Computed values

When the reaction HfI4 → HfI3* + I* at a full inhibitor layer of (dimethylamino)trimethylsilane (bound by SiMe3(NMe2) → SiC5H14N* + ½ H2; 1.9 per nm²) on Ru (0001), bare (surface cell area 1.57 nm², p = 10 Pa) is calculated with transition-state theory on r2SCAN+rVV10 (remark: not checked against measurements; from a constrained structure, not a true saddle; the inhibitors move aside, over an unknown barrier; the top may be a constrained point on the way into the layer; with estimated vibrations), the log10 of the reaction probability per collision (250 °C) is -0.7.

We ran transition-state theory with Eckart tunneling on ωB97M-V//ωB97X-D3(BJ) on the gas-phase protolysis Ni(CH2CHCH2)Cp + HI → NiCpI + CH3CHCH2 (remark: this method missed its lab check on rates; needs a change of spin, so may be far slower) and found that its log10 of the reaction probability per collision (100 °C, triplet path, high-pressure limit) is -10.8, its log10 of the reaction probability per collision (200 °C, triplet path, high-pressure limit) is -9.0, its log10 of the reaction probability per collision (300 °C, triplet path, high-pressure limit) is -7.7 and its log10 of the reaction probability per collision (400 °C, triplet path, high-pressure limit) is -6.8.

When the reaction [C5H13O2Si]* + Ru(PhEt)(Et-chd) → [C5H13O2Si]Ru(PhEt)* + Et-chd (Ru(PhEt)(Et-chd) = (1-ethyl-1,4-cyclohexadiene)(ethylbenzene)ruthenium) at a full inhibitor layer of trimethoxy(propyl)silane (bound by Si(nPr)(OMe)3 + H* → SiC5H13O2* + CH4O; 2.8 per nm²) on amorphous SiO2 with 4.1 OH per nm² (1.45 nm² cell, gas at 10 Pa) is calculated with transition-state theory on HSE06-D3(BJ)//r2SCAN+rVV10 (remark: not checked against measurements; from a constrained structure, not a true saddle; one patch of a glass that a learned potential made; the constraint may raise the top; the slab has a lower form; the true top may be higher; with estimated vibrations), the log10 of the reaction probability per collision (250 °C) is -30.5.

When the reaction BuSH → SBu* + H* (by S-H scission; BuSH = butanethiol) on Ta (110), bare (surface cell area 1.23 nm², p = 10 Pa) is calculated with transition-state theory on rev-vdW-DF2//r2SCAN+rVV10 (remark: this method missed its lab check on sticking probabilities; an upper limit; no saddle was found), the log10 of the reaction probability per collision (250 °C) is 0.0.

When the gas-phase reaction MoO2Br2 + SiH(OSiH3)3 → MoO2(Si(OSiH3)3)Br + HBr (second reactant: a molecular model of a hydride; surface modeled: silica) is calculated with transition-state theory with Eckart tunneling on ωB97M-V//ωB97X-D3(BJ) (remark: not checked against measurements; another of the model's groups binds in the highest saddle, which may lie too low), the log10 of the reaction probability per collision (100 °C, high-pressure limit) is -29.0, the log10 of the reaction probability per collision (200 °C, high-pressure limit) is -24.3, the log10 of the reaction probability per collision (300 °C, high-pressure limit) is -21.2 and the log10 of the reaction probability per collision (400 °C, high-pressure limit) is -19.0.

When the gas-phase protolysis Ir(C2H4)2Cp + N2H4 → Ir(NH2NH)(C2H4)2 + CpH is calculated with transition-state theory with Eckart tunneling on ωB97M-V//ωB97X-D3(BJ) (remark: this method missed its lab check on rates), the log10 of the reaction probability per collision (100 °C, high-pressure limit) is -27.3, the log10 of the reaction probability per collision (200 °C, high-pressure limit) is -22.8, the log10 of the reaction probability per collision (300 °C, high-pressure limit) is -19.8 and the log10 of the reaction probability per collision (400 °C, high-pressure limit) is -17.7.

We ran transition-state theory on rev-vdW-DF2//r2SCAN+rVV10 on the reaction [O]* + Mo(CO)6 → [O]Mo(CO)5* + CO at a full inhibitor layer of CF3COOH (bound by CF3COOH → C2OF3* + O* + ½ H2; 3.4 per nm²) on W (110), bare (surface cell area 1.48 nm², p = 10 Pa) (remark: not checked against measurements; no saddle was found; the products lie above the transition state; with estimated vibrations) and found that its log10 of the reaction probability per collision (250 °C) is -13.8.

We ran transition-state theory on rev-vdW-DF2//r2SCAN+rVV10 on the reaction [C4H12NSi]* + Mo(PhEt)2 → [C4H12NSi]Mo(PhEt)* + PhEt (Mo(PhEt)2 = bis(ethylbenzene)molybdenum) at a full inhibitor layer of bis(dimethylamino)dimethylsilane (bound by SiMe2(NMe2)2 + H* → SiC4H12N* + C2H7N; 1.8 per nm²) on amorphous Al2O3 with 7.2 OH per nm² (1.11 nm² cell, gas at 10 Pa) (remark: not checked against measurements; from a constrained structure, not a true saddle; one patch of a glass that a learned potential made; the slab has a lower form; with estimated vibrations) and found that its log10 of the reaction probability per collision (250 °C) is -22.2.

When the reaction Hf(NO3)4 → HfN3O10* + NO2* (in which further bonds part too) on bare C54-TiSi2(001) slab (surface cell area 1.57 nm², p = 10 Pa) is calculated with transition-state theory on optB88-vdW//r2SCAN+rVV10 (remark: r2SCAN+rVV10 missed its lab check on sticking probabilities; a lower, reacted state exists; an upper limit; no saddle was found; the slab has a lower form), the log10 of the reaction probability per collision (250 °C) is 0.0.

We ran transition-state theory on ωB97M-V//r2SCAN+rVV10 on the reaction O-H* + MoO2Br2 → O-MoO2Br* + HBr on amorphous Ta2O5 surface with an OH density of 4.7 nm⁻² (surface cell area 1.27 nm², p = 10 Pa) (remark: r2SCAN+rVV10 missed its lab check on sticking probabilities; a lower path may exist; one patch of a glass that a learned potential made; the slab has a lower form; with estimated vibrations) and found that its log10 of the reaction probability per collision (250 °C) is 0.0.

When the reaction MoO2Cl2 → MoO2Cl* + Cl* at a full inhibitor layer of (dimethylamino)trimethylsilane (bound by SiMe3(NMe2) → SiC5H14N* + ½ H2; 2.0 per nm²), less one molecule per cell, on Co (0001), bare (surface cell area 1.47 nm², p = 10 Pa) is calculated with transition-state theory on r2SCAN+rVV10 (remark: not checked against measurements; an upper limit; with estimated vibrations), the log10 of the reaction probability per collision (400 °C) is 0.0.

We ran transition-state theory with Eckart tunneling on ωB97M-V//ωB97X-D3(BJ) on the protonolysis reaction Zn(CH3)2(g) + HCl(g) → Zn(CH3)Cl(g) + CH4(g) (remark: this method missed its lab check on rates) and found that its log10 of the reaction probability per collision (100 °C, high-pressure limit) is -7.9, its log10 of the reaction probability per collision (200 °C, high-pressure limit) is -6.9, its log10 of the reaction probability per collision (300 °C, high-pressure limit) is -6.3 and its log10 of the reaction probability per collision (400 °C, high-pressure limit) is -5.8.

We ran transition-state theory with Eckart tunneling on ωB97M-V//ωB97X-D3(BJ) on the gas-phase reaction MoOCl4 + Si(OH)2(OSiH3)2 → MoO(OSi(OH)(OSiH3)2)Cl3 + HCl (second reactant: a molecular model of a geminal silanol; surface modeled: silica) (remark: not checked against measurements) and found that its log10 of the reaction probability per collision (100 °C, high-pressure limit) is -8.0, its log10 of the reaction probability per collision (200 °C, high-pressure limit) is -7.8, its log10 of the reaction probability per collision (300 °C, high-pressure limit) is -7.7 and its log10 of the reaction probability per collision (400 °C, high-pressure limit) is -7.6.

When the reaction [C4H9S]* + MoO2Cl2 → Cl* + [C4H9S]MoO2Cl at a full inhibitor layer of butanethiol (bound by BuSH → C4H9S* + ½ H2; 5.4 per nm²), less one molecule per cell, on bare Pt(111) (1.67 nm² cell, gas at 10 Pa) is calculated with transition-state theory on rev-vdW-DF2//r2SCAN+rVV10 (remark: not checked against measurements; from a constrained structure, not a true saddle; the products lie above the transition state; the top may be a constrained point on the way into the layer; with estimated vibrations), the log10 of the reaction probability per collision (400 °C) is -8.4.

When the protonolysis reaction Rh(CH2CHCH2)3(g) + CH3OH(g) → Rh(CH2CHCH2)2(CH3O)(g) + CH3CHCH2(g) is calculated with transition-state theory with Eckart tunneling on ωB97M-V//ωB97X-D3(BJ) (remark: this method missed its lab check on rates), the log10 of the reaction probability per collision (100 °C, high-pressure limit) is -13.7, the log10 of the reaction probability per collision (200 °C, high-pressure limit) is -12.0, the log10 of the reaction probability per collision (300 °C, high-pressure limit) is -10.9 and the log10 of the reaction probability per collision (400 °C, high-pressure limit) is -10.1.

When the gas-phase oxidative addition NbCp(CO)3 + Si2H6 → Nb(SiH3)2Cp(CO)3 is calculated with transition-state theory with Eckart tunneling on ωB97M-V//ωB97X-D3(BJ) (remark: this method missed its lab check on rates; overstated, as the saddle lies below the reactants; may be far slower at low pressure), the log10 of the reaction probability per collision (100 °C, high-pressure limit) is -3.9, the log10 of the reaction probability per collision (200 °C, high-pressure limit) is -4.3, the log10 of the reaction probability per collision (300 °C, high-pressure limit) is -4.6 and the log10 of the reaction probability per collision (400 °C, high-pressure limit) is -4.7.

We ran transition-state theory on r2SCAN+rVV10 on the reaction [C4H9S]* + Zr(NMe2)4 → NMe2* + [C4H9S]Zr(NMe2)3 (Zr(NMe2)4 = tetrakis(dimethylamido)zirconium) at a full inhibitor layer of butanethiol (bound by BuSH → C4H9S* + ½ H2; 5.6 per nm²), less one molecule per cell, on bare TiN(100) (1.78 nm² cell, gas at 10 Pa) (remark: not checked against measurements; a higher saddle may lie on the way; from a constrained structure, not a true saddle; the reference layer relaxed to a lower form; with estimated vibrations) and found that its log10 of the reaction probability per collision (250 °C) is -35.3.

When the protonolysis reaction Zn(CH3)2(g) + CH3OH(g) → Zn(CH3O)(CH3)(g) + CH4(g) is calculated with transition-state theory with Eckart tunneling on ωB97M-V//ωB97X-D3(BJ) (remark: this method missed its lab check on rates), the log10 of the reaction probability per collision (100 °C, high-pressure limit) is -12.9, the log10 of the reaction probability per collision (200 °C, high-pressure limit) is -11.1, the log10 of the reaction probability per collision (300 °C, high-pressure limit) is -9.9 and the log10 of the reaction probability per collision (400 °C, high-pressure limit) is -9.0.

When the gas-phase protolysis Pt(CH3)2(cod) + HI → Pt(CH3)(cod)I + CH4 (cod: 1,5-cyclooctadiene) is calculated with transition-state theory with Eckart tunneling on ωB97M-V//ωB97X-D3(BJ) (remark: this method missed its lab check on rates), the log10 of the reaction probability per collision (100 °C, high-pressure limit) is -8.1, the log10 of the reaction probability per collision (200 °C, high-pressure limit) is -7.4, the log10 of the reaction probability per collision (300 °C, high-pressure limit) is -6.9 and the log10 of the reaction probability per collision (400 °C, high-pressure limit) is -6.6.

When the gas-phase formation of Ti(SiH3)F3 and SiH3F from TiF4 and Si2H6 by silylation is calculated with transition-state theory with Eckart tunneling on ωB97M-V//ωB97X-D3(BJ) (remark: not checked against measurements), the log10 of the reaction probability per collision (100 °C, high-pressure limit) is -26.4, the log10 of the reaction probability per collision (200 °C, high-pressure limit) is -21.8, the log10 of the reaction probability per collision (300 °C, high-pressure limit) is -18.8 and the log10 of the reaction probability per collision (400 °C, high-pressure limit) is -16.6.

When the gas-phase ligand exchange Ni(CH2CHCH2)Cp + SiH2Cl2 → NiCpCl + SiH2ClCH2CHCH2 is calculated with transition-state theory with Eckart tunneling on ωB97M-V//ωB97X-D3(BJ) (remark: not checked against measurements; needs a change of spin, so may be far slower), the log10 of the reaction probability per collision (100 °C, triplet path, high-pressure limit) is -16.5, the log10 of the reaction probability per collision (200 °C, triplet path, high-pressure limit) is -14.1, the log10 of the reaction probability per collision (300 °C, triplet path, high-pressure limit) is -12.5 and the log10 of the reaction probability per collision (400 °C, triplet path, high-pressure limit) is -11.4.

When the gas-phase reaction Mo(MeCp)(CO)2(NO) + C6H5OH → Mo(OC6H5)(CO)2(NO) + MeCpH (second reactant: a molecular model of a phenolic hydroxyl; surface modeled: an oxidised carbon mask, or a resist; MeCpH: 1-methylcyclopentadiene) is calculated with transition-state theory with Eckart tunneling on ωB97M-V//ωB97X-D3(BJ) (remark: not checked against measurements), the log10 of the reaction probability per collision (100 °C, high-pressure limit) is -23.4, the log10 of the reaction probability per collision (200 °C, high-pressure limit) is -19.8, the log10 of the reaction probability per collision (300 °C, high-pressure limit) is -17.5 and the log10 of the reaction probability per collision (400 °C, high-pressure limit) is -15.9.

When the exchange reaction AlF3(g) + Si2H6(g) → AlHF2(g) + SiH3SiH2F(g) is calculated with transition-state theory with Eckart tunneling on ωB97M-V//ωB97X-D3(BJ) (remark: not checked against measurements), the log10 of the reaction probability per collision (100 °C, high-pressure limit) is -8.9, the log10 of the reaction probability per collision (200 °C, high-pressure limit) is -8.0, the log10 of the reaction probability per collision (300 °C, high-pressure limit) is -7.4 and the log10 of the reaction probability per collision (400 °C, high-pressure limit) is -6.9.

We ran transition-state theory with Eckart tunneling on ωB97M-V//ωB97X-D3(BJ) on the gas-phase protolysis RuCp2 + CH3OH → Ru(CH3O)Cp + CpH (remark: this method missed its lab check on rates) and found that its log10 of the reaction probability per collision (100 °C, high-pressure limit) is -33.3, its log10 of the reaction probability per collision (200 °C, high-pressure limit) is -27.0, its log10 of the reaction probability per collision (300 °C, high-pressure limit) is -23.0 and its log10 of the reaction probability per collision (400 °C, high-pressure limit) is -20.2.